| formula | space group | method | remark | ΔHf [eV atom⁻¹] | measured |
|---|---|---|---|---|---|
| Zn3InAlS6 | R3m | GAM | doubtful: it includes the strain energy of another functional's geometry | -0.44 | - |
| intermetallic VAl | #63 | rSCAN | doubtful: it includes the strain energy of another functional's geometry | -0.17 | - |
| CsHgBiF6 | P312 | r2SCAN+SOC | - | -2.25 | - |
| BiSb₃S₄TeSe | #8 | r2SCAN+rVV10 | doubtful: it includes the strain energy of another functional's geometry | -0.32 | - |
| HfGeTe | #129 | GGA-PBEsol | - | -0.74 | - |
| intermetallic Hf₄Ru | #87 | optPBE-vdW | - | -0.29 | - |
| intermetallic RuNi₂Al₃ | #123 | r2SCAN+rVV10 | doubtful: it includes the strain energy of another functional's geometry | -0.72 | - |
| intermetallic Mg₂Ni | #140 | SevenNet-l3i5 (machine-learned potential) | - | -0.18 | Mg2Ni (P6222): formation enthalpy -0.179 eV/atom |
| HfTiOS | #186 | GGA-PBEsol | - | -1.88 | - |
| Ti6AgAu | Pm-3 | LAK | - | -0.07 | - |
| SrPbCu₄O₄ (strontium lead copper oxide) | #119 | WC | - | -1.00 | - |
| intermetallic ScTaGa | #129 | r2SCAN+rVV10 | doubtful: it includes the strain energy of another functional's geometry | -0.45 | - |
| intermetallic Pd₆AgAu₃Sn₂ | #8 | r²SCAN | - | -0.32 | - |
| intermetallic ScAgCuAl | #216 | rMS-RPBEl | - | -0.38 | - |
| intermetallic Ta₄Ni₃ | #191 | BLYP | doubtful: it includes the strain energy of another functional's geometry | -0.17 | - |
| ScTaB₂ (scandium tantalum boride) | #38 | RPA@r2SCAN | - | -0.65 | - |